First-principles data

Crystal	Symmetry	Case	Functional	Remark	Result	experiment
InAl2BP4	P3m1	(11-20) surface, 9.4 Å film	MS2	doubtful: it includes the strain energy of another functional's geometry	specific surface energy 0.38 J m-2	-
(100)-oriented Pd2CaAs2 surface	I4/mmm	4.4 Å film	PBE	-	calculated electronic band gap 0.00 eV	bulk Pd2CaAs2 (ThCr2Si2 type, collapsed tetragonal, I4/mmm): band gap 0 eV (a metal, no gap)
TiThB4	Cmmm	-	PBEsol	-	N(E) within ~0.4 eV of EF 0.333 states/eV per atom	-
BiSbSe2Te	P2/m	freestanding sheet, 2 layers	r2SCAN+rVV10	-	ionization potential 5.46 eV	-
Ga2In3P3As2	Imm2	-	LDA	-	ΔHf -0.25 eV per atom	-
AlGaZn3O6	R3m	magnesium replacing gallium, 1 in 4	PBEsol+D3(BJ)	doubtful	net spin magnetization integrated over the cell 0.255 Bohr magnetons; largest local magnetic moment (spin contribution) 0.051 Bohr magnetons	-
pyrite-type PdSe2	-	-	LDA	-	calculated electronic band gap 0.00 eV	PdSe2 (orthorhombic, Pbca): band gap 0.4 eV (polycrystal, thermal gap, p-type)
PbSe	Cmcm	freestanding sheet, 1 layer	rev-vdW-DF2	-	ΔHf -0.40 eV per atom	-